Computed values

* Y₂O₂S (Immm): DFT (r2SCAN) shear modulus G 36 GPa, Young's modulus 97 GPa